DFT results

Crystal & Symmetry & Case & Functional & Remark & Result \\
\hline
Ru & P6$_{3}$/mmc, #194 & kink in the densely packed steps, which alternate between type A and type B, on the (0001) facet, unreconstructed, from the vicinal (-1 4 -3 25) surface with kinks 9.4 Å apart and terraces 8.3 Å wide, mean of the A and B steps & LDA on rescaled PBEsol geometries & the same calculation in r2SCAN+rVV10 missed its lab check & kink energy 336 meV; estimated mean kink–kink distance for noninteracting thermal kinks at T = 25 °C 63000 nm; estimated mean kink–kink distance for noninteracting thermal kinks at T = 200 °C 500 nm; estimated mean kink–kink distance for noninteracting thermal kinks at T = 400 °C 44 nm \\
breaking of the silicon-silicon bond in Si(OH)$_{3}$-SiH$_{3}$ (a molecular model of silicon) by HF under aqueous conditions & - & no further explicit waters, etchant at 1 mol/L, an alternative to the lowest path found, dissociative path & LC-ωPBE-D3(BJ)/SMD//B3LYP-D4 & this method missed its lab check & overall free-energy barrier ΔG‡ (25 °C, largest climb from the reactants or any earlier minimum) 179.5 kJ/mol \\
amorphous Si3N4 with 4.3 F and 4.3 NH per nm² & - & etch step (*N)2SiF2 + COF2(g) → (*N)SiF3 + *N(COF) (COF2 breaking the Si-N back bond; once the site has reacted with 1 HF), at the Si that starts bonded to F at 1.58, F at 1.58, N at 1.72 and N at 1.74 Å, whose 1.72 Å bond breaks, 1.16 nm² cell & HSE06-D3(BJ)//r²SCAN+rVV10 & not checked against measurements; one patch of a glass that a learned potential made; one site of one small amorphous model; the surface is metastable, as it has a lower form & adsorption energy E$_{ads}$ before reaction (negative = exothermic) -0.40 eV; ΔE$_{rxn}$ (separated reactants → product, best site found) -1.46 eV \\
gas-phase dissociation In(CH2tBu)Cl2⁺ → In(CH2tBu)Cl + Cl⁺ & - & - & ωB97M-V//ωB97X-D3(BJ) & not checked against measurements; the ion is at best metastable & 0 K dissociation energy 7.83 eV \\
the gas-phase ion-pair formation e⁻ + GaFI2 → GaI2⁺ + F⁻ + e⁻ & - & - & B2GP-PLYP-D3(BJ)//ωB97X-D3(BJ) & not checked against measurements & minimum energy thermochemically required for the reaction at 0 K 8.99 eV \\
bare monoclinic HfO$_{2}$(001) substrate & - & ordered monolayer of the carboxylic acid C11H5F17O2 (R-COOH → RCOO* + H*, R = 1H,1H,2H,2H-perfluorodecyl, H* on a surface anion), 1.9 molecules per nm², 1 per cell & BEEF-vdW on rev-vdW-DF2 geometries & not checked against measurements; includes a rearrangement of the surface & grafting energy per molecule from the vapour onto the ungrafted surface (favourable when negative) -3.14 eV \\
FeSi-type RuSi & P213 & interstitial H & r2SCAN & - & Bader charge on H for defect charge state q = +1 -0.21 e \\
bare (110) face of tungsten & - & MoCl5 adsorbed on a full inhibitor layer of hexafluoroacetylacetone (enol) (bound by Hhfac → C5HO2F6* + ½ H2; 2.0 per nm²), 1.48 nm² cell & rev-vdW-DF2//r²SCAN+rVV10 & not checked against measurements & energy of molecular adsorption, with negative values meaning bound -2.39 eV \\
β-Ga$_{2}$O$_{3}$ & - & $\mathrm{C_{i}}$ defect, charge +4, Cs symmetry, local vibrational mode: the 3rd highest of 4 found about its light atoms, mostly of atoms other than the defect's C & RPBE at r²SCAN's lattice & its lab check passed, but had no case like this; further local modes may be missing & ω$_{harm}$ 1013 1/cm \\
gas-phase dissociation Mo(C4H6)(CO) → Mo(CO) + 1,3-C4H6 & - & ligand: butadiene & PBE0-D3(BJ)//ωB97X-D3(BJ) & not checked against measurements & D_0 2.85 eV \\
substitutional Ta atom in the topmost atomic layer of the stepped Rh(211) surface & - & - & RPBE on rescaled rev-vdW-DF2 geometries & the same calculation in rev-vdW-DF2 missed its lab check on pure metals & energy to replace one rhodium atom with tantalum using the elemental solids as reservoirs -1.24 eV; segregation energy relative to the equivalent site 4.5 Å below the surface (negative if this site is favored) 0.63 eV \\
gas-phase dissociative ionization e⁻ + MoOCl(OMe) → MoOCl + OCH3⁺ (rearranged) + 2 e⁻ & - & - & CCSD(T)//ωB97X-D3(BJ) & not checked against measurements; some of this molecule's thresholds have a large triples correction & minimum energy thermochemically required for the reaction at 0 K 11.28 eV \\
antipolar o-ZrO$_{2}$ (Pbca) with Ge substituted at 6.25% of the cation sites & - & clamped to the polar phase's (111) plane at +2% biaxial strain, in its own lowest orientation, one quasi-random Zr30Ge2O64 cell & PBEsol & not checked against measurements; the polar phase is strongly distorted & ΔE relative to the polar Pca2_1 film 39.2 meV per formula unit \\
HNEt2 adsorbed on α-cristobalite SiO2(101) with 4.9 single silanols per nm² & - & coverage 0.61 per nm², intact & r²SCAN+rVV10 & this method missed its lab check; at best metastable, as a reacted form is lower in r2SCAN+rVV10 & adsorption energy E$_{ads}$ (negative = exothermic) -0.97 eV \\
alpha-Bi$_{2}$Te$_{3}$ & - & $\mathrm{F_{i}}$ defect & HSE06 & a lower state may be missing; this method missed its lab check & most positive stable charge 1 e; minimum stable charge q$_{min}$ -1 e \\
wurtzite-type AlN(0001) capacitor with Si-terminated CoSi$_{2}$(001) electrodes at zero bias & - & 8 cation planes thick, fluorite-type CoSi2 strained to fit the film, abrupt single-domain model & r²SCAN+rVV10 & not checked against measurements; an electrode reconstructed & electric field in the film perpendicular to the interfaces (positive in the polarisation direction) 6.7 MV/cm \\